Compound & Case & Functional & Remark & Electromechanical coupling coefficient k_t² [%] \\
\hline
Zn-Hf co-doped wurtzite AlN with 16.7% Zn and 16.7% Hf on the cation sites & (0001) film, equibiaxial strain +3%, one SQS realization, cell contents Al32Zn8Hf8N48 & r2SCAN & the same calculation in r2SCAN+rVV10 missed its lab check & 25.0 \\
wurtzite AlN alloyed with Lu at 8.33% of the cation sites & (0001) film, equibiaxial strain +2%, one SQS realization, cell contents Al44Lu4N48 & LDA & the same calculation in r2SCAN+rVV10 missed its lab check & 17.7 \\
wz-ZnO with La and compensating vacancies on 12.5% and 6.25% of the cation lattice sites, respectively & cell and ions relaxed to zero stress, single Zn39La6O48 SQS cell & r2SCAN & not checked against measurements & 8.4 \\
wurtzite-phase GaN & (0001)-oriented film, -1% biaxial strain & LDA & not checked against measurements & 1.2 \\
wurtzite AlN with Ca on 12.5% of the cation sites and Sn on 12.5% of the cation sites & stress-free, one quasi-random Al36Ca6Sn6N48 cell & r2SCAN+rVV10 & this method missed its lab check & 7.9 \\
Zn-Si co-doped wurtzite AlN with 8.33% Zn and 8.33% Si on the cation sites & cell and ions relaxed to zero stress, single Al40Zn4Si4N48 SQS cell & PBEsol & the same calculation in r2SCAN+rVV10 missed its lab check & 6.4 \\
Li-Sc co-doped wurtzite ZnO with 4.17% Li and 4.17% Sc on the cation sites & cell and ions relaxed to zero stress, single Zn44Li2Sc2O48 SQS cell & LDA & not checked against measurements & 9.0 \\
Zn-Si co-doped wurtzite AlN with 8.33% Zn and 8.33% Si on the cation sites & (0001) film, equibiaxial strain +1%, one SQS realization, cell contents Al40Zn4Si4N48 & LDA & the same calculation in r2SCAN+rVV10 missed its lab check & 9.1 \\
Zn-Ta co-doped wurtzite GaN with 16.7% Zn and 8.33% Ta on the cation sites & cell and ions relaxed to zero stress, single Ga36Zn8Ta4N48 SQS cell & PBEsol & not checked against measurements & 2.1 \\
Zn-Hf co-doped wurtzite Al0.67Sc0.33N with 8.33% Zn and 8.33% Hf on the cation sites & cell and ions relaxed to zero stress, single Al24Sc16Hf4Zn4N48 SQS cell & r2SCAN & the same calculation in r2SCAN+rVV10 missed its lab check; functionals disagree widely & 27.8 \\
Mg-Ti co-doped wurtzite AlN with 4.17% Mg and 4.17% Ti on the cation sites & cell and ions relaxed to zero stress, single Al44Mg2Ti2N48 SQS cell & PBEsol & the same calculation in r2SCAN+rVV10 missed its lab check & 8.7 \\
wurtzite AlN alloyed with Ga at 8.33% of the cation sites & cell and ions relaxed to zero stress, single Al44Ga4N48 SQS cell & r2SCAN & the same calculation in r2SCAN+rVV10 missed its lab check & 5.6 \\
wurtzite GaN alloyed with Gd at 16.7% of the cation sites & cell and ions relaxed to zero stress, single Ga40Gd8N48 SQS cell & r2SCAN+rVV10 & not checked against measurements & 4.3 \\
Zn-Si co-doped wurtzite GaN with 25% Zn and 25% Si on the cation sites & cell and ions relaxed to zero stress, single Ga24Zn12Si12N48 SQS cell & LDA & not checked against measurements & 1.7 \\
Zn-V co-doped wurtzite AlN with 4.17% Zn and 2.08% V on the cation sites & cell and ions relaxed to zero stress, single Al45Zn2VN48 SQS cell & r2SCAN & the same calculation in r2SCAN+rVV10 missed its lab check & 6.1 \\
Ca-Si co-doped wurtzite GaN with 4.17% Ca and 4.17% Si on the cation sites & cell and ions relaxed to zero stress, single Ga44Ca2Si2N48 SQS cell & LDA & not checked against measurements & 1.9 \\
wurtzite AlN with In on 8.33% of the cation sites & (0001) film at -1% biaxial strain, one quasi-random Al44In4N48 cell & r2SCAN+rVV10 & this method missed its lab check & 4.7 \\
wurtzite Al0.67Sc0.33N with substitutional Hf (4.17% of cations) and substitutional C (4.17% of anions) & cell and ions relaxed to zero stress, single Al30Sc16Hf2C2N46 SQS cell & PBEsol & the same calculation in r2SCAN+rVV10 missed its lab check & 28.4 \\
Ca-Si co-doped wurtzite GaN with 8.33% Ca and 8.33% Si on the cation sites & (0001) film, equibiaxial strain -2%, one SQS realization, cell contents Ga40Ca4Si4N48 & LDA & not checked against measurements & 0.7 \\
wurtzite GaN alloyed with Gd at 25% of the cation sites & cell and ions relaxed to zero stress, single Ga36Gd12N48 SQS cell & LDA & not checked against measurements & 6.9 \\
Mg-Ta co-doped wurtzite AlN with 4.17% Mg and 2.08% Ta on the cation sites & cell and ions relaxed to zero stress, single Al45Mg2TaN48 SQS cell & r2SCAN+rVV10 & this method missed its lab check & 8.0 \\
Mg-Zr co-doped wurtzite AlN with 16.7% Mg and 16.7% Zr on the cation sites & cell and ions relaxed to zero stress, single Al32Mg8Zr8N48 SQS cell & HSE06 & the same calculation in r2SCAN+rVV10 missed its lab check & 18.3 \\
wurtzite Al0.67Sc0.33N alloyed with B at 2.08% of the cation sites & cell and ions relaxed to zero stress, single Al31Sc16BN48 SQS cell & r2SCAN & the same calculation in r2SCAN+rVV10 missed its lab check & 20.7 \\
wurtzite Zn0.67Mg0.33O alloyed with Be at 8.33% of the cation sites & cell and ions relaxed to zero stress, single Zn28Mg16Be4O48 SQS cell & LDA & not checked against measurements & 12.0 \\
wurtzite ZnO alloyed with Be at 16.7% of the cation sites & cell and ions relaxed to zero stress, single Zn40Be8O48 SQS cell & r2SCAN & not checked against measurements & 5.9 \\
wurtzite Al0.67Sc0.33N with B on 4.17% of the cation sites & stress-free, one quasi-random Al30Sc16B2N48 cell & LDA & the same calculation in r2SCAN+rVV10 missed its lab check & 27.4 \\
wurtzite Al0.67Sc0.33N with Ga on 8.33% of the cation sites & (0001) film at +1% biaxial strain, one quasi-random Al28Sc16Ga4N48 cell & PBEsol & the same calculation in r2SCAN+rVV10 missed its lab check & 29.3 \\
wurtzite Al0.75Sc0.25N alloyed with Gd at 8.33% of the cation sites & cell and ions relaxed to zero stress, single Al32Sc12Gd4N48 SQS cell & r2SCAN & the same calculation in r2SCAN+rVV10 missed its lab check & 15.5 \\
wz-AlN with Hf and compensating vacancies on 6.25% and 2.08% of the cation lattice sites, respectively & (0001) film, equibiaxial strain -1%, one SQS realization, cell contents Al44Hf3N48 & PBEsol & the same calculation in r2SCAN+rVV10 missed its lab check & 7.5 \\
wurtzite GaN alloyed with B at 6.25% of the cation sites & cell and ions relaxed to zero stress, single Ga45B3N48 SQS cell & r2SCAN+rVV10 & not checked against measurements & 1.2 \\
wurtzite GaN with Gd on 16.7% of the cation sites & (0001) film at -3% biaxial strain, one quasi-random Ga40Gd8N48 cell & r2SCAN+rVV10 & not checked against measurements & 0.8 \\
wurtzite GaN alloyed with Sc at 25% of the cation sites & (0001) film, equibiaxial strain -3%, one SQS realization, cell contents Ga36Sc12N48 & LDA & not checked against measurements & 1.5 \\